Calculated properties

Q: What does harmonic transition-state theory on r²SCAN+rVV10//rev-vdW-DF2 give for the reaction CH3C(CH2)(CH3)NH2* + O* → CH3C(CH)(CH3)NH2* + OH* on Ru(0001) (remark: the same calculation in rev-vdW-DF2 missed its lab check on barriers)?
A: The log10 of the forward rate constant in s⁻¹ (200 °C, per site at unit coverages) is -1.1, the log10 of the forward rate constant in s⁻¹ (300 °C, per site at unit coverages) is 1.5, the log10 of the forward rate constant in s⁻¹ (400 °C, per site at unit coverages) is 3.2 and the log10 of the backward rate constant in s⁻¹ (300 °C, per site at unit coverages) is 4.4.